When ZnCO3·5H2O (P-1) is calculated with r2SCAN+rVV10, the shear modulus G is 14 GPa and the modulus of elasticity is 38 GPa.
We ran r2SCAN+U+rVV10 on CrTiF7 (C2221) and found that its theoretical direct band gap is 3.56 eV.
When RuSnSi2As5 (P21/c) is calculated with r2SCAN+rVV10, the formation energy per atom is -0.1 eV/atom.
We ran r2SCAN meta-GGA on Ga2RuO6 (P321) and found that its mean atomic volume is 10 Å³ per atom.
We ran r2SCAN meta-GGA on fergusonite YNbO4 (C2/c) and found that its total magnetic moment per atom is 0.0 μB/atom.
When the (100) surface of Mn2MoF7 (C2) is calculated with r2SCAN meta-GGA, the IP is 5.7 eV.
When Ca3Sb2S3 (P4/nmm) is calculated with r2SCAN meta-GGA, the formation energy per atom is -1.7 eV/atom.
When LaAuGe (P63mc) is calculated with r2SCAN meta-GGA, the energy release (−ΔE) on reactive uptake of N2 is 1.08 eV per molecule and the N2 uptake by weight in the first reaction step is 2.2 %.
We ran r2SCAN+rVV10 on GeMo2O7 (C2/c) and found that its mean atomic volume is 11 Å³ per atom.
When Cu3SnO5 (P1) is calculated with r2SCAN+rVV10, the theoretical direct band gap is 0.74 eV.
When Sc2SbS5 (Imm2) is calculated with r2SCAN+rVV10, the mean atomic volume is 23 Å³ per atom.
We ran r2SCAN+rVV10 on YIF8 (I-4m2) and found that its formation energy per atom is -2.7 eV/atom.
When Ta2Nb4C5 (C2/m) is calculated with r2SCAN meta-GGA, the density is 9.86 g/cc, the decomposition energy ΔEd (compound minus competing phases) is -8 meV atom⁻¹, the cohesive energy is 7.96 eV/atom and the density of states at the Fermi level is 0.35 per eV per atom.
We ran PBEsol+DMFT at 600 K with no U on the anions and a fixed double counting on La2CoN2 (I4/mmm) (double counting: fixed, bands: pbesol, kelvin: 600) and found that its smaller of the magnetic-ion shares of the valence and conduction band edge states in DMFT, taken as 0 when no gap exists or a wide band sets it is 0.00 %.
When Tb2MgS4 (Cmc21) is calculated with r2SCAN meta-GGA, the mean atomic volume is 22 Å³ per atom.
We ran HSEsol on Cs2HgSn (Cmcm) and found that its theoretical direct band gap is 0.61 eV, its theoretical Eg (with SOC) is 0.59 eV, its density is 5.44 g/cc and its decomposition energy ΔEd (compound minus competing phases) is -31 meV atom⁻¹.
When CaBe4CN2 (Amm2) is calculated with r2SCAN meta-GGA, the mean atomic volume is 8 Å³ per atom.
When the Pd3Se (111) surface (Cmcm) is calculated with r2SCAN meta-GGA, the γ_surf is 0.9 J/m2.
We ran r2SCAN+U on Mg2TiO3 (P31m) (no spin) and found that its mean atomic volume is 10 Å³ per atom.
We ran r2SCAN meta-GGA on Mg2IrO4 (C2221) and found that its total magnetic moment per atom is 0.0 μB/atom.
We ran r2SCAN+U on TiBO3 (C2/c) and found that its E(lowest non-altermagnetic order) − E(lowest altermagnetic order) is -8.0 meV per magnetic atom.
When Bi2Sb2PoSe2 (R-3m) is calculated with r2SCAN+D4, the bulk modulus B is 34 GPa.
When Sc5MgSi (Cm) is calculated with r2SCAN meta-GGA, the mean atomic volume is 23 Å³ per atom.
When ScTi3O6 (P21/m) is calculated with r2SCAN+U, the total magnetic moment per atom is 0.0 μB/atom.